Compound & Symmetry & System & Theory & Remark & Result \\
\hline
a-Si$_{2}$N$_{2}$O with mixed termination (1.7 NH$_{2}$ + 3.4 OH + 3.4 NH per nm²) & - & reaction aniline → NHPh* + H* (by N-H scission, opening one of the surface's Si-N bonds), simulation cell cross-section 1.18 nm² & rev-vdW-DF2//r²SCAN+rVV10 & r2SCAN+rVV10 missed its lab check on barriers; its edge-sharing tetrahedra may be unusually reactive; one patch of a glass that a learned potential made; the slab has a lower form & activation barrier (from the adsorbed state) 1.58 eV; transition-state energy (relative to the separated reactants) 0.83 eV \\
a shorted capacitor of tetragonal (P4mm) KNbO3 (001) between Co-ended CoAl(001) electrodes & - & 17 cation planes thick, ending in NbO2, CsCl-type CoAl strained to fit the film, abrupt single-domain model & RPBE on r²SCAN+rVV10 geometries & the same calculation in r2SCAN+rVV10 missed its lab check; sensitive to the k-mesh; carriers spilled into the film in r2SCAN+rVV10, so barriers and fields reflect a pinned band edge, not the interface; includes any change in the interface's bonding & change in the electron barrier on polarization switching (pointing away from the electrode minus toward it) 0.74 eV \\
gas-phase reaction AlCl2(NEtMe) → AlCl(NEtMe) + Cl & - & - & a collision-limit estimate on PBE0-D3(BJ) & not checked against measurements & log10 of an upper bound on the high-pressure rate constant in s⁻¹ (200 °C) -36.4; log10 of an upper bound on the high-pressure rate constant in s⁻¹ (300 °C) -27.1; log10 of an upper bound on the high-pressure rate constant in s⁻¹ (400 °C) -20.6 \\
CHCO adsorbed on the Ru (10$\bar{1}$5) facet & - & - & rev-vdW-DF2 & - & shortest bond from adsorbate C to surface Ru 2.07 Å; shortest bond from adsorbate O to surface Ru 2.08 Å; C-H bond length within the adsorbate 1.10 Å; C-C bond length within the adsorbate 1.43 Å; C-O bond length within the adsorbate 1.30 Å \\
bare α-quartz SiO2(0001), closed by siloxane bridges & - & band of the antisymmetric Si-O stretch of O bonded to Hf and two Si (the lower in wavenumber of 2 such; one mode per cell) at the reacting site after the step HfCl4 → HfCl3* + Cl*, supercell cross-section 1.4 nm² & r²SCAN+rVV10 & not checked against measurements; the product may have lower forms & infrared intensity (per cell, field normal to the surface) 5.2 km/mol \\
oxygen interstitial (O_i) in amorphous Ga$_{2}$O$_{3}$ & - & site where the 0 charge state forms a peroxide anion, each O coordinated to two Ga, at 1.92 and 2.08 Å for one O and 1.89 and 2.10 Å for the other & HSE06 & a learned potential made the glass; not checked against measurements, and a related check on crystals missed; a single hole may be bound too weakly; one site in one model; includes a lasting rearrangement of the glass & transition level below conduction band (-1/-2) 1.93 eV; transition level above valence band (-1/-2) 1.74 eV \\
an isolated pair of neutral Mg and Cr atoms & - & lowest electronic state found, relative to the separate atoms & scalar-relativistic ωB97M-V & not checked against measurements & interaction energy (0.45 Å apart) 831.1 eV; interaction energy (0.5 Å apart) 607.7 eV; interaction energy (0.6 Å apart) 352.3 eV; interaction energy (0.7 Å apart) 223.6 eV; interaction energy (0.8 Å apart) 148.8 eV; interaction energy (0.9 Å apart) 98.73 eV \\
(2×1) phase of H-covered Si(001) & - & reaction PH3(g) + H* → PH2* + H2(g) (exchange with a surface group; the two bonds swap partners) at a surface Ge atom next to Ge, periodic surface cell, 2.36 nm² & rev-vdW-DF2//r²SCAN+rVV10 & not checked against measurements & adsorption energy before reaction (negative if bound) -0.20 eV; reaction energy (from the separated reactants to the separated products) -0.36 eV; reaction energy (from the separated reactants to the adsorbed products, before desorption) -0.40 eV; desorption energy of the gaseous product 0.05 eV \\
amorphous Al2O3 with 7.2 OH per nm² & - & reaction O-H* + MoCl5 → O-MoCl4* + HCl at a full inhibitor layer of ethanol (bound by EtOH + OH* → C2H5O* + H2O; 5.4 per nm²), less one molecule per cell,, 1.11 nm² cell, gas at 10 Pa & transition-state theory on r²SCAN+rVV10 & not checked against measurements; from a constrained structure, not a true saddle; one patch of a glass that a learned potential made; the slab has a lower form; with estimated vibrations & log10 of the prefactor of the reaction from the adsorbed state in s⁻¹ (400 °C) 13.2; log10 of the rate constant of the reaction from the adsorbed state in s⁻¹ (400 °C) -0.2 \\
reaction HCl* → Cl* + H* on Sc/Si-terminated ScSi(010) (axes c < a < b) & - & - & harmonic transition-state theory on r²SCAN+rVV10//rev-vdW-DF2 & the same calculation in rev-vdW-DF2 missed its lab check on barriers; the program warned about an electronic state; probably too high; no saddle, as the path falls straight to the products; a reactant or product has no intact minimum & log10 of the backward rate constant in s⁻¹ (300 °C, per site at unit coverages) -7.9 \\
Si(100)-(2×1) slab with one OH at the same end of every dimer in a row and one H at the opposite end & - & F atom (bonded to Si of the surface; accepting an H bond from O; one of 2 alike) of reacted XeF2 (split into Xe (with no bond to the surface) and 2 × F (on Si)), surface coverage 0.85 nm⁻² & r²SCAN ΔSCF on r²SCAN+rVV10 geometries & not checked against measurements; other products may be lower & core-level F 1s binding-energy shift (relative to F bonded to Xe in gaseous XeF2) -1.33 eV; initial-state part of the F 1s shift (relative to F bonded to Xe in gaseous XeF2) -0.07 eV; final-state (screening) part of the F 1s shift (relative to F bonded to Xe in gaseous XeF2) -1.26 eV \\
MFM capacitor of tetragonal (P4mm) KNbO$_{3}$ (001) with its TiC(001) top and bottom electrodes shorted & - & 16 cation planes thick, ending in NbO2 below and KO above, rock-salt TiC strained to fit the film, abrupt single-domain model, polarized toward the top interface, planes counted from the interface that the polarization points away from & r²SCAN+rVV10 & not checked against measurements; the electrode is strained by up to 8.1% & out-of-plane polar cation-anion offset in cation plane 7 0.11 Å; out-of-plane polar cation-anion offset in cation plane 8 0.07 Å; out-of-plane polar cation-anion offset in cation plane 9 0.11 Å; out-of-plane polar cation-anion offset in cation plane 10 0.07 Å; out-of-plane polar cation-anion offset in cation plane 11 0.10 Å; out-of-plane polar cation-anion offset in cation plane 12 0.05 Å \\
amorphous In-Ga-Zn oxide (In:Ga:Zn = 2:1:1) & - & O atom (bonded to 3 In and 1 Ga at 1.97 to 2.30 Å), defect-free, quenched sample 1 & r2SCAN & such values missed their lab check; a learned potential made the glass & quadrupole coupling C_Q of ¹⁷O 2.40 MHz; field-gradient asymmetry η 0.60 \\
CuAu-I ordered In$_{0.5}$Ga$_{0.5}$As & - & Zn at an interstitial site ($\mathrm{Zn_{i}}$), ordered alloy, lowest-energy configuration along the migration path & r2SCAN & a rival form or path lies close; not checked against measurements & relaxation volume (charge +2, Fermi level at the valence band top) 20.2 Å³; relaxation volume (charge +2, Fermi level at the conduction band bottom) 51.0 Å³ \\
HfSiO4 & I41/amd & vacancy of Si next to interstitial H, charge -3, atom: O with 1 H at 0.98 Å and 2 Hf at 2.04 to 2.16 Å, 1.0 Å from the defect & PBEsol ΔSCF on r²SCAN geometries & such values missed their lab check & core-level O 1s binding-energy shift (relative to the perfect crystal) -1.19 eV \\
W(110) (clean) vs. a-SiO$_{2}$ (4.1 OH nm⁻²) & - & initial uptake of (cyclopentadienyl)tris(dimethylamido)hafnium after the inhibitor benzaldehyde (100 Pa; a full layer wherever it stays), precursor pressure at the surface 10 Pa & transition-state theory on optB88-vdW//r²SCAN+rVV10 (no better than guessing on published processes) & r2SCAN+rVV10 missed its lab check on sticking probabilities; first steps on ideal surfaces, not a film's selectivity; one patch of a glass that a learned potential made; the slab has a lower form; this approach missed its lab check on selectivity; uptake on W(110) is rough & log10 of the uptake rate on W(110) over that on SiO2 (150 °C) -10.7; log10 of the uptake rate on W(110) over that on SiO2 (250 °C) -10.8; log10 of the uptake rate on W(110) over that on SiO2 (350 °C) -10.8 \\